Crystal	Case	Theory	Remark	Energy gained on binding H from an interstitial site 5.5 Å deep in the Si (positive if bound), with EF at the Si valence-band maximum [eV]	Binding energy relative to interstitial H at a depth of 5.5 Å in the Si (positive if bound) with the Fermi level at Si midgap [eV]	Energy gained on trapping H from an interstitial site 5.5 Å deep in the Si with EF at the bottom of the Si conduction band [eV]
C_Si + H near the Si4O5N2/Si(001) interface	3.5 Å deep in Si, measured from interface 1	r²SCAN	one site in one model; not checked against measurements	0.88	1.26	1.32